First-principles data

At the PW6B95-D3(BJ)//ωB97X-D3(BJ) level, the gas-phase reaction Mo((CH₃)₃CN)2(N(CH₃)₂)2 + N₂H₄ ⟶ Mo((CH₃)₃CNH)((CH₃)₃CN)(N(CH₃)₂)2(NH₂NH), an addition (remark: not checked against measurements) shows a reaction enthalpy ΔHr (298 K) of 17.1 kJ/mol.
At the PBEsol in Quantum ESPRESSO on r²SCAN+rVV10 geometries level, a Pca21 ZrO₂(001) capacitor with SrO-terminated SrVO₃(001) electrodes under short-circuit boundary conditions (film of 8 cation planes, cubic perovskite SrVO₃ strained to match the film, sharp interfaces with a single domain, polarization referenced to cubic fluorite) (remark: not checked against measurements; the electrode is strained by up to 6.3%; sensitive to spin) shows an out-of-plane internal field E_int in the film (positive if parallel to the polarization) of 3.3 MV/cm.
According to TASK on r²SCAN geometries, O-site-doped In₂O₃ (Ia-3) with [Br]/([Br] + [O]) = 1.04% (4.8×10²⁰ cm⁻³) (periodic dopants in the neutral charge state, lattice vectors of the r2SCAN-relaxed undoped host, spin-orbit effects omitted) (remark: not checked against measurements) has a free electrons per dopant of 1.
At the r²SCAN on r²SCAN+rVV10 geometries level, a surface W atom (bonded to 2 H and 10 W; level with the adsorbate-free surface's top heavy atom) beside reacted H2Se (split into Se (on W) and 2 × H (on W)) on clean W(110) (surface coverage 0.88 nm⁻²) (remark: other products may be lower) shows a ground-state Bader charge of W of 0.23 e and a final-state Bader charge of W, including the core-hole charge of -0.35 e.
According to r²SCAN+rVV10, Ru_6/m-HfO₂(1̄11) with 2.3 terminal OH/nm² and 2.3 bridging OH/nm² (remark: this method missed its lab check; reactions weren't searched for, so a lower one may exist) has an energy of the surface-bond-breaking configuration relative to the lowest-energy intact configuration of -0.44 eV.
At the harmonic transition-state theory on RPBE//rev-vdW-DF2 level, the reaction Ru(CH2CHCH2)2(cod)* → Ru(CH2CHCH2)(CH2CCH2)(cod)* + H* on Ru(0001) precovered with 7.5 O per nm² (1.59 nm² cell, cod: 1,5-cyclooctadiene) (remark: any barrier to entering the layer is left out; may be too fast, as any rise to the separated fragments isn't counted) shows a log10 of the probability of reaction per impinging gas molecule at 300 °C, provided the layer does not block it of -17.6.
According to PBEsol, the band of the O-H stretch of weakly hydrogen-bonded OH bonded to Si (2 modes per cell) at the reacting site after the step O-H* + HfCl4 → O-HfCl3* + HCl on alpha-cristobalite SiO₂ (101) surface carrying 4.9 × 10¹⁴ single silanols/cm² (cell covering 1.6 square nanometres) (remark: not checked against measurements; the product may have lower forms) has an IR intensity per cell with the field normal to the surface of 140 km/mol.
At the r²SCAN+rVV10 level, a gain peak (mostly the symmetric Si-H stretch of SiH3 bonded to Si) in the infrared difference spectrum (after less before, reacting groups only, field normal to the surface, 20 cm-1 line width) of the step SiH3CH3(g) → SiH3* + CH3* (at the two atoms of one dimer (bare Si and bare Si)) on (001) face of silicon (2×1 structure, rest of the surface covered with H) (cell covering 2.4 square nanometres) (remark: the product may have lower forms) shows a harmonic frequency of 2191 cm^-1.
At the r²SCAN molecular dynamics level, the recoil ejection of Cl from the surface of initially bare cubic TaN(100), then modified (added Cl: 7.8 per nm²) (chlorine at the very top of the slab, attached through 1 Cl–Ta bond, recoiling perpendicularly outward, 0 K, 0.77 nm² cell) (remark: not checked against measurements; r2SCAN probably overstates the slab's magnetism) shows an estimated asymptotic outward kinetic energy of Cl for an initial recoil energy of 4.227 eV of 0.22 eV and an estimated asymptotic outward kinetic energy of Cl for an initial recoil energy of 6.153 eV of 2.03 eV.
According to HSE06 on r²SCAN geometries, a Zn atom (bonded to 3 O at 1.88 to 1.92 Å) in amorphous oxide of Ga and Zn in the atomic ratio 5:1 (undefected host, quenched structure no. 4) (remark: such values missed their lab check; a learned potential made the glass) has a ⁶⁷Zn quadrupole coupling C_Q (eQV_zz/h) of 49.7 MHz.
According to transition-state theory on r²SCAN+rVV10, one H2O molecule in amorphous GeSe2 (at one cell's bottleneck, centred 2.38 Å from the nearest atom of the undisturbed glass, closest contact H to Se 2.55 Å) (remark: not checked against measurements; a learned potential made the glass; may hold only below about 10^3 Pa; uncertain by an order of magnitude or more; a real film may be far more permeable) has a log_10 of the 25 °C dilute-gas permeability through that cell, expressed in mol s⁻¹ m⁻¹ Pa⁻¹ of -16.2.
According to r²SCAN ΔSCF on r²SCAN+rVV10 geometries, a C atom (bonded to 3 F and C; one of 2 alike) of intact adsorbed hexafluoroacetylacetone (enol) on p(2×2) asymmetric-dimer reconstruction of clean Ge(100) (surface coverage 0.78 nm⁻²) (remark: its lab check passed, but had no case like this; less sure, as electrons probably drifted into a level that the hole pulls down) has a C 1s core ionization energy (relative to the vacuum level of the surface with no adsorbate, calibrated using one experimental peak) of 296.51 eV.
At the HSE06 level, hydrogen interstitial defect in a-Sn-Zn-O, Sn/Zn = 1/2 (site-averaged, EF at the CBM, relative to ½H₂) (remark: a learned potential made the glass; not checked against measurements; some of its traps are shallow in r2SCAN, and may ionise in a larger cell) shows a defect formation energy E^f[X^q] for q = -1 of 0.34 eV and a q = -1 formation energy (hydride-only data for q = -1) of 1.02 eV.
At the rev-vdW-DF2//r²SCAN+rVV10 level, Ag(111) slab, initially bare, with N surface coverage of 3.5 atoms per square nanometre (simulation cell with a 0.86 nm² cross-section parallel to the surface) (remark: a rebuilt layer, which a real surface needn't reach; r2SCAN+rVV10 missed its lab check on level shifts) shows a work function Φ of 5.13 eV and a ΔΦ relative to the unmodified surface of 0.39 eV.
At the PBEsol level, the band of the symmetric C-H stretch of CH2 bonded to C and Ru (2 modes per cell) at the reacting site after the step Ru(dmbd)(CO)3 → Ru(dmbd)(CO)2* + CO (dmbd = 2,3-dimethylbutadiene) on (0001) face of beta-Si₃N₄ carrying 6.0 NH₂ sites and 6.0 NH sites per nm² (cell covering 1.5 square nanometres) (remark: not checked against measurements; the product may have lower forms) shows an IR intensity per cell with the field normal to the surface of 18 km/mol.
At the r²SCAN ΔSCF on r²SCAN+rVV10 geometries level, a surface O atom (bonded to H and 2 La, and to Al of the adsorbate; donating an H bond to O; 0.1 Å above the adsorbate-free surface's top heavy atom) beside the adsorbed product of the step O-AlMe2* + H2O → O-AlMe(OH)* + CH4 (earlier: AlMe3 monomer binds at O-H and loses Me as CH4) on hydroxylated hexagonal La₂O₃(0001) surface at a coverage of 10.0 OH nm⁻² (surface coverage 0.83 nm⁻²) (remark: its lab check passed, but had no case like this; one of several forms of this termination; the surface is metastable, as it has a lower form; the product may have lower forms; a little less sure, as it converged slowly) shows an O 1s core ionization energy (relative to the vacuum level of the surface with no adsorbate, calibrated using one experimental peak) of 535.28 eV.
According to LAK + Landauer transport, interstitial C at the asymmetric 35.4° grain boundary (1 -4 1)/(-11 -4 5) (Σ27) in fcc Ir (site ranked 2 of 148 from the most stable by a learned potential, 1.06 solute atoms per nm²) (remark: the same calculation in r2SCAN missed its lab check on pure metals' clean boundaries) has a solute-induced increase in specific grain boundary resistance of 0.036 fΩ m², an area-normalized resistance of 0.686 fΩ m², an average reflection probability R for electrons incident from the (1 4̄ 1) grain of 58.2 %, an average reflection probability R for electrons incident from the (1̄1 4̄ 5) grain of 57.5 % and a Landauer G/A of 0.8439 ×10¹⁵ S/m².
At the HSE06 on r²SCAN geometries level, an O atom (bonded to 2 In and 1 Ga; to 2 In and 1 Zn without the defect; 2.35 Å from the defect) at an O vacancy with one H 4.3 Å away (charge +1; as H on metal; the missing O was bonded to 2 In and 1 Ga; the metals nearest to the vacant site are Ga at 1.9 Å, In at 2.4 Å, In at 2.9 Å, Zn at 3.3 Å and Zn at 4.0 Å) in low-density a-InGaZnO₄ model with ρ = 4.75 g·cm⁻³ (remark: such values missed their lab check; a learned potential made the glass) shows an oxygen-17 quadrupolar coupling C_Q of 5.99 MHz.
At the r²SCAN+rVV10 level, polar orthorhombic (Pca21) ZrO2 with Zn on 3.12% of the cation sites and compensating vacancies on 1.56% of the O sites ((001) film at +2% biaxial strain, one quasi-random Zr31ZnO63 cell, single domain, axis 1 the long one and 3 along the polarization as counted from fluorite) (remark: not checked against measurements) shows an elastic tensor component C11 of 243 GPa, an elastic tensor component C22 of 348 GPa, an elastic tensor component C33 of 342 GPa, an elastic tensor component C23 of 107 GPa, an elastic tensor component C13 of 73 GPa and an elastic tensor component C12 of 72 GPa.
At the optB86b-vdW level, a parallel GaSe bilayer along the AbbA BccB → AbbA CaaC sliding path (biaxial strain of -2%, stacking sequence read from the bottom up, capital letters denote anions) (remark: the same calculation in r2SCAN+rVV10 missed its lab check; sensitive to the choice of valence shells) shows a shear domain wall width (Frenkel-Kontorova model) of 4.50 nm.
According to binary-encounter-Bethe (BEB) theory on G0W0 levels//ωB97X-D3(BJ), gaseous Cu(acac)(OH2) (name: (acetylacetonato)(aqua)copper) (remark: not checked against measurements) has a maximum total electron ionization cross section σ_max of 23.1 Å² and an electron energy at which the ionization cross section peaks of 88 eV.
At the optB88-vdW//rev-vdW-DF2 level, Si₂H₆* dissociation to 2 SiH₃* on NiSi(111) (mixed Ni/Si termination) with a CO coverage of 8.6 nm⁻² (1.16 nm² of surface per periodic cell) (remark: the same calculation in rev-vdW-DF2 missed its lab check on clean surfaces' barriers; the surface itself rearranges; the saddle has no imaginary mode on a rigid slab; the layer rearranges into a higher form than its reference, and a lower one may exist; DFT didn't follow the whole path) shows an ETS − EIS, with the adsorbed reactant as initial state of 2.16 eV.
According to HSE06 on r²SCAN geometries, an O atom (bonded to 1 In, 1 Ga and 1 Zn; 3.21 Å from the defect) at interstitial H (charge -1; as a hydroxyl; nearest metals In at 2.3 Å, Zn at 2.3 Å, Zn at 2.6 Å, In at 2.7 Å and In at 2.8 Å) in amorphous InGaZnO_x (In/Ga/Zn molar ratio 3/1/1) (remark: such values missed their lab check; a learned potential made the glass; it may ionize in a larger cell; metals trap two of the electrons, and in HSE06 such forms are almost never as stable as charge +1) has an oxygen-17 quadrupolar coupling C_Q of 5.14 MHz.
According to HISS, the point defect Cu(Zr) in monoclinic ZrO₂ (spin state with total moment 2 μB for defect charge +1 and 1 μB for defect charge 0) (remark: the same atoms are lower as another defect; such values missed their lab check) has a full width at half maximum of the emission band at 0 K for electron capture at charge +1 of 0.51 eV.